Simulation summary

1. CuNiZrSc (#38): r2SCAN average net Bader charge per Sc atom 1.52 e, average net Bader charge per Zr atom 1.35 e, average net Bader charge per Ni atom -1.52 e, average net Bader charge per Cu atom -1.35 e
2. MgFe4P4O16 (#6): r2SCAN+U shifted to the HSE06 gap long-wavelength limit of the optical refractive index n∞ 1.80, electronic dielectric constant 3.25, 589 nm refractive index 1.86, birefringence Δn at long wavelengths 0.027, birefringence at 589 nm 0.038, photon energy at which the direct absorption coefficient reaches 1 μm⁻¹ 2.73 eV